compound; case; theory; remark; Gibbs energy barrier at 25 °C (largest rise from the reactants or any minimum reached first) [kJ/mol]
OH⁻-induced splitting of SiH(GeH3)F-GeH3 (SiGe model cluster) at its Si–Ge bond under aqueous conditions; 3 additional explicit H₂O, etchant at 1 mol L⁻¹, alternative pathway (associative) rather than the lowest found; r²SCAN-D4/SMD//B3LYP-D4; "this method missed its lab check; rough, as a constrained structure stands in for a saddle; ωB97M-V's barriers for Ge and SiGe are far above those from measured etch rates"; 40.7